We ran MACE-MPA-0 (machine-learned potential) on ordered MnP0.25As0.75 in #6 (+2.4% uniaxial strain along [001]) and found that its energy relative to the unstrained structure is 4.691 meV per atom and its uniaxial stress (+ tensile, − compressive) is 4.496 GPa.
We ran PET-MAD-S 1.6 (machine-learned potential) on Mo15Sn2Se19 in #167 (-1% biaxial strain in the (0001) plane) and found that its energy relative to the unstrained structure is 0.690 meV per atom and its average in-plane stress (tensile positive) is -0.491 GPa.
When Sb4Te4Se3S in #1 (-1% uniaxial strain along [010]) is calculated with PBEsol, the energy relative to the unstrained structure is 0.338 meV per atom and the uniaxial stress (+ tensile, − compressive) is -0.375 GPa.
We ran MACE-MPA-0 (machine-learned potential) on PtNi2In4 in R-3m (+3% uniaxial strain along [0001]) and found that its energy relative to the unstrained structure is 2.646 meV per atom and its uniaxial stress (+ tensile, − compressive) is 1.412 GPa.
When antiperovskite Sc3InN (-1.2% biaxial strain in the (111) plane) is calculated with PET-OMAD-S (machine-learned potential), the energy relative to the unstrained structure is 3.830 meV per atom and the average in-plane stress (tensile positive) is -3.050 GPa.
When Pb2In2S3Po2 in #164 (+0.8% biaxial strain in the (0001) plane) is calculated with r2SCAN+rVV10, the energy relative to the unstrained structure is 0.746 meV per atom and the average in-plane stress (tensile positive) is 0.600 GPa.
When AgCN in #160 (+0.5% biaxial strain in the (11-20) plane) is calculated with PET-OMAD-S+D3(BJ) (machine-learned potential) (remark: doubtful: it relaxed to a cell whose proportions differ from the given one's by over 8%), the energy relative to the unstrained structure is 0.723 meV per atom and the average in-plane stress (tensile positive) is 1.342 GPa.
We ran PET-OMAD-S (machine-learned potential) on Ni4Ru3Al in #47 (+0.75% biaxial strain in the (001) plane) and found that its energy relative to the unstrained structure is 1.356 meV per atom and its average in-plane stress (tensile positive) is 2.399 GPa.
When KNaTl2Cl8 in #82 (-2% uniaxial strain along [100]) is calculated with r2SCAN, the energy relative to the unstrained structure is 0.810 meV per atom and the uniaxial stress (+ tensile, − compressive) is -0.385 GPa.
We ran rev-vdW-DF2 on TlGaSeTe in #187 (-1.5% biaxial strain in the (0001) plane) and found that its energy relative to the unstrained structure is 1.552 meV per atom and its average in-plane stress (tensile positive) is -0.330 GPa.
We ran MACE-MPA-0 (machine-learned potential) on CuAl2-type Cr2B (+2% biaxial strain in the (001) plane, other dimensions held) and found that its energy relative to the unstrained structure is 15.79 meV per atom and its average in-plane stress (tensile positive) is 12.95 GPa.
We ran PBEsol on Ag2Cu2AlInGa2Se4Te4 in #5 (+2% biaxial strain in the (100) plane, other dimensions held) and found that its energy relative to the unstrained structure is 7.720 meV per atom and its average in-plane stress (tensile positive) is 2.336 GPa.
We ran PBEsol on InAlPAs in #25 (+1.5% uniaxial strain along [001]) and found that its energy relative to the unstrained structure is 1.034 meV per atom and its uniaxial stress (+ tensile, − compressive) is 0.948 GPa.
We ran PET-MAD-S 1.6 (machine-learned potential) on Zn3Hg2S4Te in Imm2 (-1.6% biaxial strain in the (001) plane) and found that its energy relative to the unstrained structure is 2.289 meV per atom and its average in-plane stress (tensile positive) is -0.991 GPa.
When In2Al5GaTe4S4 in #8 (+3.6% biaxial strain in the (100) plane, other dimensions held) is calculated with rVV10, the energy relative to the unstrained structure is 19.21 meV per atom and the average in-plane stress (tensile positive) is 2.831 GPa.
When SbSeI in #62 (+1.5% biaxial strain in the (001) plane) is calculated with LDA, the energy relative to the unstrained structure is 1.781 meV per atom and the average in-plane stress (tensile positive) is 0.663 GPa.